Pt2Te3 (R-3m), r2SCAN structure / DFT (PBEsol) (remark: without dispersion, so weakly bound layers or chains may lie too far apart) / vF (Fermi-surface average) 6.10 ×10⁵ m/s
MoGe2 (Pnma), DFT-r2SCAN optimised structure, b0 < a0 < c0 / DFT (PBEsol) / vF (Fermi-surface average) 3.29 ×10⁵ m/s
Pd2Si (P-62m), r2SCAN structure / r2SCAN+SOC / vF (Fermi-surface average) 7.62 ×10⁵ m/s
ZrBr (R-3m), geometry optimized at the r²SCAN level / LAK (remark: without dispersion, so weakly bound layers or chains may lie too far apart; its Fermi surface is small, so slight doping could change this greatly; it has a gap, or nearly one, in some functional, so may be no metal) / vF (Fermi-surface average) 1.65 ×10⁵ m/s
alpha-MgPd3 (I4/mmm), geometry optimized at the r²SCAN level / r2SCAN+SOC / vF (Fermi-surface average) 4.62 ×10⁵ m/s
cubic Laves phase LuIr2, geometry optimized at the r²SCAN level / HSE06 hybrid DFT / vF (Fermi-surface average) 4.07 ×10⁵ m/s
Ba5Al5Sn (P-6m2), geometry optimized at the r²SCAN level / LAK / vF (Fermi-surface average) 5.29 ×10⁵ m/s
YPt2Si2 (P4/nmm), r2SCAN structure / r2SCAN meta-GGA / vF (Fermi-surface average) 6.35 ×10⁵ m/s
CrP2 (C2/m), crystal structure from r²SCAN, cell edges b, c, a in order of increasing length / HSE06 hybrid DFT / vF (Fermi-surface average) 4.20 ×10⁵ m/s
YCd3 (Cmcm), r²SCAN geometry, c < a < b setting / LAK / vF (Fermi-surface average) 7.06 ×10⁵ m/s
Ca5Au4 (P21/c), r2SCAN structure, axes c < a < b / r2SCAN+SOC / vF (Fermi-surface average) 3.38 ×10⁵ m/s
Ca3Ni7B2 (R-3m), geometry optimized at the r²SCAN level / r2SCAN meta-GGA / vF (Fermi-surface average) 3.74 ×10⁵ m/s
Mg2Ir5AlB2 (P4/mbm), geometry optimized at the r²SCAN level / HSE06 hybrid DFT / vF (Fermi-surface average) 8.05 ×10⁵ m/s
LuPtGe (Pnma), DFT-r2SCAN optimised structure, b0 < a0 < c0 / HSE06 hybrid DFT / vF (Fermi-surface average) 7.45 ×10⁵ m/s
ScCuSi (Pnma), DFT-r2SCAN optimised structure, b0 < a0 < c0 / DFT (PBEsol) / vF (Fermi-surface average) 3.05 ×10⁵ m/s
TaRuTe4 (Pmn2_1), structure optimized with r2SCAN, axes chosen so that c > b > a / r2SCAN meta-GGA (remark: without dispersion, so weakly bound layers or chains may lie too far apart) / vF (Fermi-surface average) 2.75 ×10⁵ m/s
niccolite (NiAs), geometry optimized at the r²SCAN level / DFT (PBEsol) (remark: the lattice has imaginary phonons at 295 K in one or more functionals) / vF (Fermi-surface average) 7.02 ×10⁵ m/s
KHg2-type SrAl2, after r2SCAN structural relaxation, unit cell with a < c < b / DFT (PBEsol) / vF (Fermi-surface average) 5.78 ×10⁵ m/s
HfSiTe (P4/nmm), geometry optimized at the r²SCAN level / LAK (remark: without dispersion, so weakly bound layers or chains may lie too far apart) / vF (Fermi-surface average) 8.18 ×10⁵ m/s
La7Rh3 (P6_3mc), geometry optimized at the r²SCAN level / r2SCAN+SOC / vF (Fermi-surface average) 2.09 ×10⁵ m/s
β-YAl3 (R-3m), geometry optimized at the r²SCAN level / HSE06 hybrid DFT / vF (Fermi-surface average) 7.28 ×10⁵ m/s
ScCu4Sn (F-43m), r2SCAN structure / DFT (PBEsol) (remark: the lattice has imaginary phonons at 295 K in one or more functionals) / vF (Fermi-surface average) 3.99 ×10⁵ m/s
Ni13In9 (C2/m), crystal structure from r²SCAN, cell edges b, c, a in order of increasing length / DFT (PBEsol) / vF (Fermi-surface average) 3.32 ×10⁵ m/s
HfCd (P4/nmm), geometry optimized at the r²SCAN level / r2SCAN+SOC / vF (Fermi-surface average) 6.61 ×10⁵ m/s
tetragonal MoB, geometry optimized at the r²SCAN level / r2SCAN meta-GGA / vF (Fermi-surface average) 6.56 ×10⁵ m/s
D024 ZrPd3, geometry optimized at the r²SCAN level / r2SCAN meta-GGA / vF (Fermi-surface average) 5.93 ×10⁵ m/s
Zr2PdSb3 (P-4m2), r2SCAN structure / r2SCAN meta-GGA / vF (Fermi-surface average) 6.03 ×10⁵ m/s
ReCoB (Pnma), r2SCAN structure, axes b < a < c / r2SCAN meta-GGA / vF (Fermi-surface average) 2.43 ×10⁵ m/s
BaOs4Sb12 (Im-3), geometry optimized at the r²SCAN level / r2SCAN+SOC / vF (Fermi-surface average) 1.97 ×10⁵ m/s
YMgTl (P-62m), geometry optimized at the r²SCAN level / r2SCAN meta-GGA / vF (Fermi-surface average) 4.74 ×10⁵ m/s
Hf4NiP (P4/mcc), geometry optimized at the r²SCAN level / LAK / vF (Fermi-surface average) 3.38 ×10⁵ m/s
Ni3ZnB2 (C2/m), crystal structure from r²SCAN, cell edges b, c, a in order of increasing length / LAK / vF (Fermi-surface average) 4.35 ×10⁵ m/s